DFT results

When O vacancy in CaY2ZrO6 (R3) (site 9b at 0.06 0.67 0.27) is calculated with HSE06 hybrid DFT (remark: further charges may be stable), the transition level above valence band (+2/+1) is 3.33 eV, the transition level below conduction band (+2/+1) is 2.90 eV, the transition level above valence band (+1/0) is 4.41 eV, the transition level below conduction band (+1/0) is 1.82 eV, the transition level above valence band (0/-1) is 5.75 eV and the transition level below conduction band (0/-1) is 0.48 eV. We ran r2SCAN+rVV10 with HSE06 band edges on Mg on Sc's site in ScSbTe3 (Pnma) and found that its transition level above valence band (0/-1) is 0.01 eV and its transition level below conduction band (0/-1) is 1.14 eV. When an O dopant on a Bi site in BaMgBiF (P4/nmm) is calculated with r2SCAN+rVV10 with HSE06 band edges, the transition level above valence band (+1/0) is 1.25 eV and the transition level below conduction band (+1/0) is 0.24 eV. When interstitial Li in Ca2(Se2O5)(SeO3) (P-1) is calculated with r2SCAN with HSE06 band edges (remark: further charges may be stable), the transition level above valence band (+1/0) is 2.80 eV and the transition level below conduction band (+1/0) is 2.12 eV. We ran DD-RSH-CAM on a vacancy on the O sublattice in Si<sub>5</sub>O(PO<sub>4</sub>)<sub>6</sub> (R-3) (frac. coords [0.06, 0.21, 0.96], Wyckoff symbol 18f) and found that its transition level above valence band (+2/0) is 5.03 eV, its transition level below conduction band (+2/0) is 5.88 eV, its transition level above valence band (0/-1) is 9.40 eV, its transition level below conduction band (0/-1) is 1.51 eV, its transition level above valence band (-1/-2) is 10.06 eV and its transition level below conduction band (-1/-2) is 0.85 eV. When Al vacancy in monoclinic AlNbO4 (C2/m) is calculated with HSE06 hybrid DFT, the transition level above valence band (+1/0) is 1.24 eV, the transition level below conduction band (+1/0) is 3.43 eV, the transition level above valence band (0/-1) is 1.62 eV, the transition level below conduction band (0/-1) is 3.05 eV, the transition level above valence band (-1/-2) is 1.93 eV and the transition level below conduction band (-1/-2) is 2.74 eV. We ran HSE06 hybrid DFT on a C–C defect pair (C<sub>O</sub>–C<sub>O</sub>) in monoclinic Ga<sub>2</sub>O<sub>3</sub> and found that its transition level above valence band (+2/+1) is 2.84 eV, its transition level below conduction band (+2/+1) is 1.34 eV, its transition level above valence band (+1/-1) is 2.92 eV, its transition level below conduction band (+1/-1) is 1.26 eV, its transition level above valence band (-1/-2) is 3.49 eV and its transition level below conduction band (-1/-2) is 0.69 eV. When an As antisite on the Sn site (AsSn) in AgSnO5As (No. 15) is calculated with HSE06 hybrid DFT, the transition level above valence band (+1/-1) is 1.98 eV and the transition level below conduction band (+1/-1) is 0.31 eV.